| formula | case | theory | remark | segregation energy from a substitutional site in bulk Ir (negative if bound) [eV] |
|---|---|---|---|---|
| S solute at the Σ9(114)[11̄0] STGB in fcc Ir | substituting for Ir 0.7 Å from the boundary plane, one solute atom per 1.25 nm² | DFT (r2SCAN) | this method missed its lab check | -1.54 |